Computed values

Within LDA, a V_Ge^× center in Mn2CuGe (space group P4/mmm, No. 123) (32-atom cell) is found to have an average DOS within approximately ±0.4 eV of the Fermi level of 0.833 states/eV per atom, a DOS spin polarization near E_F of -31.42 % and a largest local magnetic moment (spin contribution) of 2.878 Bohr magnetons. Within HSE06, a V_Si^× center (site 3 of 9) in SnGe4Si9 (space group R3m, No. 160) (42-atom cell) (remark: doubtful: a label or description may not fit the structure that was computed) is found to have an average DOS within approximately ±0.4 eV of the Fermi level of 0.119 states/eV per atom.